crystal	symmetry	functional	result
CrAsO4	No. 65	r²SCAN+U	modulus of rigidity 138 GPa; elastic modulus 347 GPa
SnMnZr	No. 129	r2SCAN meta-GGA	volume per atom 20.4 Å3/atom
Rb2InH6B	No. 11	r²SCANh	computed band-gap energy 1.57 eV
BaFe2P2O8	No. 1	r²SCAN+U	net magnetic moment μ 0.00 Bohr magnetons per atom